Computed values

At the DFT (LDA) level, a two-dimensional crystal of Sb$_{2}$Te$_{3}$ [R-3m] (3-layer slab) shows a calculated smallest direct gap of 0.249 eV.